{"formula": "GaAs (110) surface", "case": "slab thickness = 12.2 Å", "xc": "GGA-PBEsol", "ionization potential [eV]": 4.9, "expt.": "ionisation energy 5.56 eV (single crystal, (110) face, cleaved surface, photoelectric yield)"}
{"formula": "rhombohedral MgZnS₂ (11-20) surface", "sg": "R3m", "case": "slab thickness = 3.9 Å", "xc": "HSE06@PBE", "ionization potential [eV]": 7.2}
{"formula": "monoclinic HfZrSeS₅", "sg": "Pm", "case": "two-dimensional crystal, thickness 1 layer", "xc": "PBE+D3(BJ)", "remark": "doubtful", "ionization potential [eV]": 5.6}
{"formula": "SnGeSi4", "sg": "Imm2", "case": "(010) surface, 6.0 Å film, hydrogen-capped", "xc": "LDA", "ionization potential [eV]": 4.2}